Formula & Symmetry & Case & Theory & Result \\
\hline
Mn$_2$CsF$_6$ & Fd$\bar{3}$m, no. 227 & - & PBE & density 3.85 g/cm³; energy above competing phases -36 meV/atom; cohesive energy 4.29 eV/atom; states at Fermi level 0.20 per eV per atom \\
BeNa$_2$Si$_5$ & I$\bar{4}$2d, no. 122 & - & PBE & net moment 0.00 μB per atom \\
Co$_2$Cs$_5$F$_{12}$ & P4/m, no. 83 & - & r2SCAN+U & density 4.42 g/cm³; energy above competing phases 3 meV/atom \\
CoReTaGe & F$\bar{4}$3m, no. 216 & treated as non-magnetic & r2SCAN & energy of formation 0.02 eV per atom \\